formula & symmetry & system & functional & remark & result \\
\hline
V_O defect in the interface region of SiO$_{2}$ on Si(111) & - & 2.5 Å from interface 2 in a-SiO$_{2}$, coordinated by 2 Si & TASK & one site in one model; one charge is only metastable; a lower state of another sort isn't counted; the same calculation in HSE06 missed its lab check & Fermi energy relative to the Si VBM at which charge states +1 and 0 are equally stable -2.90 eV \\
low-density amorphous InGaZnO$_{4}$ (5.24 g/cm³) & - & In atom (bonded to 6 O at 2.14 to 2.29 Å), non-defective cell, melt-quench realization 6 & r²SCAN with semicore states & such values missed their lab check, which had only other elements; a learned potential made the glass & ¹¹⁵In nuclear quadrupole coupling constant (C_Q) 103 MHz \\
formation of Mo(NH)Cl$_{3}$* and H* from Mo(NH$_{2}$)Cl$_{3}$* on the Mo/N-terminated β-Mo$_{2}$N(001) slab & - & - & rev-vdW-DF2 & - & breaking N-H bond distance at the TS 1.44 Å; imaginary frequency of the transition state (magnitude, rigid slab) 1341 cm-1; net atomic Bader charges summed over the adsorbate in the transition state -1.31 e; zero-point vibrational energy correction to the forward reaction barrier -0.22 eV \\
ruthenium metal (Ru) & P6$_{3}$/mmc & freestanding 0.68-nm-thick (11-20)-oriented thin film, 5 ML, T = 300 K, I ∥ [0001] & PBEsol on rescaled r²SCAN geometries & not checked against measurements; functionals differ widely on its moments & width-normalised Sharvin conductance G$_{Sh}$/W 12.4 G₀/nm; ballistic conductance normalised to cross-sectional area 1.43 ×10¹⁵ S/m²; Sharvin conductance per unit area relative to the bulk value 0.844; conductivity relative to bulk at the same constant relaxation time 0.432 \\
In(NMe2)3 adsorbed on hydroxylated wurtzite ZnO(0001), with 5.6 bridging OH per nm² & - & adsorbed without dissociation, 0.92/nm² & r²SCAN+rVV10 & not checked against measurements; the slab has an unscreened polarization field; counts from the monomer, though the vapour can be largely dimers; a bond of the surface opens & E$_{slab}$+ads − E$_{slab}$ − E$_{ads}$,free -3.88 eV \\
amorphous Ta$_{2}$O$_{5}$ with 4.7×10¹⁴ OH/cm² & - & reaction O-[C3H9Si]* + MoO2Cl2 → O-MoOCl2(O[C3H9Si])* at a full inhibitor layer of (dimethylamino)trimethylsilane (bound by SiMe3(NMe2) + H* → SiC3H9* + C2H7N; 3.9 per nm²), 1.27 nm² periodic slab model & r²SCAN+rVV10 & one patch of a glass that a learned potential made; the slab has a lower form & q$_{B}$(reacting Si, TS) from Bader charge analysis 2.98 e; q$_{B}$(reacting Mo, TS) from Bader charge analysis 2.56 e \\
alpha-Al2O3 & R-3c & Sb on Al's site, neutral, 1e20 defects/cm³ & r²SCAN + T-matrix and Boltzmann transport & this method missed its lab check & mode-averaged phonon scattering rate at 2 THz due solely to defect-induced mass disorder 1.2 ns⁻¹; mode-averaged phonon scattering rate at 3 THz due solely to defect-induced mass disorder 11 ns⁻¹; mode-averaged phonon scattering rate at 4 THz due solely to defect-induced mass disorder 100 ns⁻¹; mode-averaged phonon scattering rate at 6 THz due solely to defect-induced mass disorder 150 ns⁻¹; mode-averaged phonon scattering rate at 8 THz due solely to defect-induced mass disorder 78 ns⁻¹; mode-averaged phonon scattering rate at 12 THz due solely to defect-induced mass disorder 43 ns⁻¹ \\
amorphous SiO$_{2}$ with a surface OH concentration of 4.1 × 10¹⁴ cm⁻² & - & etch step (*O)3SiF + CHF3(g) → (*O)2SiF2 + *OCHF2 (CHF3 breaking the Si-O back bond), Si center, neighbors before reaction F (1.58 Å), O (1.60 Å), O (1.61 Å) and O (1.63 Å), scission of the 1.63 Å bond, 1.45 nm² cell & transition-state theory on HSE06-D3(BJ)//r²SCAN+rVV10 with a ωB97M-V cluster correction & r2SCAN+rVV10 missed its lab check on barriers; one patch of a glass that a learned potential made; one site of one small amorphous model; the reference surface relaxed to a lower form; the saddle may be that of another motion; the surface is metastable, as it has a lower form & log base 10 of the number of barrier crossings per second per open site from the gas at 25 °C and 1 Torr -33.3; log base 10 of the number of barrier crossings per second per open site from the gas at 250 °C and 1 Torr -18.3; log base 10 of the number of barrier crossings per second per open site from the gas at 600 °C and 1 Torr -10.2; log10 of the rate constant in s⁻¹ for passage from the adsorbed state through the TS at 25 °C -26.9; log10 of the rate constant in s⁻¹ for passage from the adsorbed state through the TS at 250 °C -10.2; log10 of the rate constant in s⁻¹ for passage from the adsorbed state through the TS at 600 °C -1.3 \\
the reaction SiH3SiH* → SiH3* + SiH* on Si-terminated tetragonal WSi2(112) & - & - & rev-vdW-DF2 & - & r‡(Si–Si), breaking bond 2.60 Å; imaginary frequency of the transition state (magnitude, rigid slab) 135 cm-1; net atomic Bader charges summed over the adsorbate in the transition state -0.06 e; zero-point vibrational energy correction to the forward reaction barrier -0.05 eV \\
amorphous In-Ga-Zn oxide (In:Ga:Zn = 1:1:4) & - & O atom (neighbours Zn at 1.89 Å (which has 4 O), Zn at 1.99 Å (4 O), Zn at 2.03 Å (4 O), Zn at 2.08 Å (4 O)), defect-free, quenched sample 4, 1 eV broadening, energy scale calibrated to ZnO's measured peak & LAK with a full core hole on r²SCAN geometries & such values missed their lab check; a learned potential made the glass & E$_{onset}$ (O K-edge, σ = 0.25 Mb) 532.01 eV; O K-edge absorption centroid position in the 528–548 eV window 538.38 eV; E$_{peak}$ (O K-edge XAS, peak 1 of 2) 534.2 eV; energy position of oxygen K-edge XANES peak 2 of 2 541.2 eV \\
SiH$_{4}$(a) → SiH$_{3}$(a) + H(a) on Si-terminated t-MoSi$_{2}$(112) predosed to a coverage of 12.1 O atoms/nm² & - & periodic surface cell of 1.24 square nanometres & RPBE//rev-vdW-DF2 & the layer has a lower arrangement that the search missed; the barrier may be too high, as the path starts above the reactants' lowest state; the surface itself rearranges; the layer rearranges into a higher form than its reference, and a lower one may exist; may include a further rebuilding of the surface; it binds differently on the clean surface & change in apparent activation energy relative to the clean surface, both measured from the gas phase 0.44 eV \\
gaseous tris(acetylacetonato)rhodium (Rh(acac)3) & - & C atom (bonded to H and 2 C; one of 3 alike), molecule in vacuo & PBEsol ΔSCF on r²SCAN+rVV10 geometries & its lab check passed, but lacked some of these elements & vacuum-referenced C 1s core-level binding energy calibrated against one experimental peak 289.29 eV; C 1s binding energy shift relative to C bonded to 4 H in gas-phase CH$_{4}$ -1.55 eV \\
hydrogenated a-SiCN containing 39 atom % H (Si$_{36}$N$_{22}$C$_{28}$H$_{54}$ supercell) & - & reaction Si-C + CH3OH → Si-OCH3 + H-C of one molecule with one Si-C bond, site selected as typical, Si–C distance 1.89 Å, first shell of 3 N and 1 C for the attacked Si, 2 H and 2 Si for the leaving C, Si–C–neighbor angles 107°, 110°, 115° & PBE0-D3(BJ) on r²SCAN+rVV10 geometries & not checked against measurements; the glass is a bond-switching model & energy of the pre-reaction complex relative to the gas-phase molecule and the bare glass -0.58 eV \\
RuCl4 adsorbed on Al-terminated RuAl(100) & - & - & r²SCAN+rVV10//rev-vdW-DF2 & the same calculation in rev-vdW-DF2 missed its lab check; may be bound too weakly, as this method favours another spin & chemisorption or physisorption energy (negative if bound) -7.04 eV; formation energy (reference species: Ru(s), HCl(g), H$_{2}$(g)) -5.19 eV \\
silicon carbide (SiC) & F-43m & C-site Si at the (111) ESF, in the q = 0 charge state & r²SCAN & - & d$_{NN}$(Si), site closest to fault plane 2.149 Å; nearest-neighbor distance of Si far from the fault 2.146 Å; V$_{rel}$ (far from the fault) 15.8 Å3 \\
Fe grown pseudomorphically on the clean TaC(100) surface & - & - & r²SCAN+rVV10 & - & ε$_{∥}$ vs. own bcc (100) (+ tensile, − compressive) 10.3 % \\
Si(001)-(2×1):H & - & reaction Si3H8(g) + H* → Si2H5* + SiH4(g) (exchange with a surface group; the molecule's Si atom gives one of its own H atoms to the leaving group, and takes the surface's) at a surface Ge atom next to Si, 2.36 nm² simulation cell & HSE06-D3(BJ)//r²SCAN+rVV10 & not checked against measurements & binding energy before reaction (negative if bound) -0.66 eV; energy change on going from the separated reactants to the separated products -0.66 eV; reaction energy from separated reactants to adsorbed products, before desorption -0.95 eV; E$_{des}$ of the gaseous product 0.29 eV \\
β-silicon nitride & P6$_{3}$/m & Se$_{N}$ center, 2c Wyckoff site, 3 Si neighbors, mean distance 1.73 Å & DD-RSH-CAM & the carriers may be the host's own; a charge may not be stable; this method missed its lab check & highest stable charge state 3 e \\
gas-phase reaction Cd(NEtMe)2 → CdH(NEtMe) + MeN=CHMe & - & - & ωB97M-V//PBE0-D3(BJ) in PySCF & not checked against measurements & heat of reaction at 298 K (ΔH, negative if exothermic) 44.7 kJ/mol \\
Si(OH)$_{3}$-SnH$_{3}$ + H$_{2}$O$_{2}$ reaction in water (Si–Sn bond oxidation, cluster model of SiGeSn) & - & 3 extra explicit H2O, [etchant] = 1 M, multistep oxidation pathway & LC-ωPBE-D3(BJ)/SMD//B3LYP-D4 & this method missed its lab check & effective activation Gibbs energy at 25 °C (maximum rise above the lowest preceding minimum, reactants included) 103.1 kJ/mol; log₁₀(k$_{TST}$/s⁻¹) per bond (25 °C, [etchant] = 1 M) -5.3 \\
amorphous indium gallium zinc oxide with an atomic ratio of In:Ga:Zn = 3:1:2 & - & O atom (bonded to 3 In and 1 Zn at 2.13 to 2.20 Å), non-defective cell, melt-quench realization 7 & LAK on r²SCAN geometries & such values missed their lab check; a learned potential made the glass; the sign means little, as η is near 1 & oxygen-17 quadrupolar coupling C_Q -1.09 MHz \\
reaction CH$_{3}$C(CH$_{2}$)O* + O* → CH$_{3}$C(CH)O* + OH* on the Mo(110) surface & - & - & rev-vdW-DF2 & not checked against measurements & reaction energy E$_{rxn}$, non-interacting separate adsorbates 0.69 eV \\
aluminum atom replacing sulfur in a free-standing 2H-MoS$_{2}$ monolayer & - & - & HSE06 & such sites, shapes and spins missed their lab check & total spin magnetisation (q = -1) 0.0 Bohr magnetons; d(Al–Mo) to the nearest neighbour at q = -1 2.48 Å; Bader charge of Al for the defect in charge state -1 1.51 e; total spin magnetisation (q = -2) 1 Bohr magnetons; d(Al–Mo) to the nearest neighbour at q = -2 2.62 Å; Bader charge of Al for the defect in charge state -2 1.12 e \\
SiO$_{2}$ glass with six Si atoms per OH group (represented by Si$_{36}$O$_{75}$H$_{6}$) & - & one HF molecule & transition-state theory on PBE0-D3(BJ) on r²SCAN+rVV10 geometries & not checked against measurements; the glass is a bond-switching model; may hold only below about 10^1 Pa; uncertain by an order of magnitude or more; a real film may be far more permeable; in some cells a lower path may be missing & median log10 gas permeability over 5 cells (mol·m⁻¹·s⁻¹·Pa⁻¹, dilute limit, 25 °C) -17.6 \\
gaseous IMe & - & name: 1,3-dimethylimidazol-2-ylidene & binary-encounter-Bethe (BEB) theory on Hartree-Fock orbitals with an ωB97M-V threshold & not checked against measurements & total electron-impact ionization cross section at 10 eV 0.403 Å²; total electron-impact ionization cross section at 12 eV 1.19 Å²; total electron-impact ionization cross section at 15 eV 2.41 Å²; total electron-impact ionization cross section at 20 eV 5.24 Å²; total electron-impact ionization cross section at 30 eV 9.90 Å²; total electron-impact ionization cross section at 50 eV 14.0 Å² \\
Si(100)-(2×1)-H phase with all dimers doubly occupied as H–Si–Si–H & - & band of the Si-H stretch of SiH bonded to three Si (one mode per cell) at the reacting site before the step Si-H* + Si(nPr)(OMe)3 → Si-Si(nPr)(OMe)2* + MeOH, slab model with a cell area of 1.2 nm² & PBEsol & not checked against measurements & I$_{IR}$ per cell (E ⊥ surface) 13 km/mol \\
electron-induced cleavage of a free MoCl(CO) molecule into neutral MoCl, the CO⁺ fragment ion and 2 outgoing electrons & - & - & ωB97M-V//ωB97X-D3(BJ) & not checked against measurements & thermochemical threshold E$_{th}$(0 K) 15.55 eV \\
indium zinc oxide (amorphous, 1 In per 2 Zn) & - & H atom (neighbours Zn at 1.76 Å (which has 4 O), Zn at 1.77 Å (5 O); nearest O at 2.29 and 2.39 Å) with the most spin in its sphere at an O vacancy holding two H (charge +1; as two H on metals; the missing O was bonded to 2 In and 2 Zn; nearest metals Zn at 1.9 Å, In at 2.1 Å, In at 2.3 Å, Zn at 3.0 Å and Zn at 3.4 Å) & LAK on r²SCAN geometries & a learned potential made the glass; this form is never the stable one in HSE06 & s-orbital spin population in the atom's PAW sphere 0.196 electrons \\
In single atom on pristine 1H-phase MoTe$_{2}$ monolayer, free-standing & - & - & rev-vdW-DF2 on r²SCAN+rVV10 geometries & not checked against measurements & penetration barrier through the sheet from the landing site 3.19 eV \\
oxygen vacancy with incorporated fluorine near the interface between amorphous SiO$_{2}$ and the amorphous InGaZnO$_{4}$ beneath it & - & within non-crystalline InGaZnO$_{4}$, 3.3 Å from interface no. 1 & HSE06 & one site in one model; includes a wider rearrangement of the stack; a lower structure may be missing; not checked against measurements & ΔE$_{pass}$ relative to F$_{2}$ molecules, E$_{F}$ at mid-gap of a-InGaZnO$_{4}$ (negative = exothermic) -2.61 eV; reaction energy of passivation by HF with release of 1/2 H$_{2}$, Fermi level at midgap of amorphous InGaZnO$_{4}$ (negative = exothermic) 0.29 eV \\
2H-tungsten disulphide & P6$_{3}$/mmc & Be$_{W}$ center, each chemical potential set to the energy per atom of the pure element & HSE06 & a hybrid suits this metal reservoir poorly; not checked against measurements & formation energy in the 0 charge state with the Fermi level at the valence band maximum 4.84 eV \\
MgCl2(10-14) & - & reaction Mg(THF)* + THF(g) → Mg(THF)2* at a top Mg atom (originally bonded to 5 Cl), 1.56 nm² cell & r²SCAN+rVV10 & not checked against measurements; a state may be metastable & ligand uptake energy (negative = exothermic) -0.42 eV \\